Computed values

Within optB88-vdW, a neutral $\mathrm{Pt_{Se}}$ center (site 2 of 4) in trigonal ordered PtS$_{0.4}$Se$_{1.6}$ (No. 164) (45-atom simulation cell, with respect to the elemental phases) (remark: doubtful: it includes the strain energy of another functional's geometry) is found to have a defect formation enthalpy ΔH$_{f}$ of 0.6 eV.
A $\mathrm{Cl_{O}}$ center (site 5 of 5) in monoclinic NbVO$_{5}$ (No. 9) (1 of 20 replaced) was studied in HSE06+D3(BJ) (remark: doubtful), where its computed largest gap near E$_{F}$ equals 2.196 eV.
A $\mathrm{W_{V}}$ center in hexagonal Ti$_{3}$V$_{2}$Si$_{3}$ (No. 193) (1 of 8 replaced) was studied in GGA-PBE (remark: doubtful: it includes the strain energy of another functional's geometry), where its substitution energy equals 0.6 eV.
Within GGA-PBEsol, a neutral Zn vacancy in MgZnSiO4 (Imma) (28-atom cell) is found to have a total spin moment m$_{s}$ of the cell of 2 Bohr magnetons and a highest spin moment of any atom of 0.190 Bohr magnetons.